First-principles data

Q: What does r²SCAN give for AlZnPSe in R3m, No. 160?
A: The calculated direct band gap is 2.64 eV.

Task: estimate the r²SCAN result for a (121)-oriented surface of Ni4Sc3Ge4 in Immm, No. 71 (without spin polarization).
Answer: work function 4.2 eV

Q: What does r²SCAN give for a (112)-oriented surface of tetragonal Mn2B?
A: The surface energy is 2.5 J m⁻².

Q: What does r²SCAN+rVV10 give for the (10-11) surface of EuGe2-type CaSi2 in P-3m1?
A: The work function is 3.6 eV.

Q: What does r²SCAN give for koutekite (Cu5As2)?
A: The crystal density is 8.26 g/cm^3, the energy relative to competing phases is 52 meV/atom, the energy of cohesion is 3.55 eV/atom and the electronic density of states at the Fermi level N(EF) is 0.30 per eV per atom.
When Cu5As2 (koutekite, hexagonal, P63/mmc) is measured, the density is 8.48 g/cm³ (measured specific gravity).

Q: What does r²SCANh give for Ta5NaRb4O15 in Pm, No. 6?
A: The V/N is 13 Å3/atom.

Q: What does r²SCAN give for the (001) surface of Cu2ZnSiTeS3 in Cm (remark: may be polar)?
A: The surface energy is 0.9 J m⁻².

Q: What does r²SCAN give for RuMo3 in Pm-3n, No. 223?
A: The V/N is 15 Å3/atom.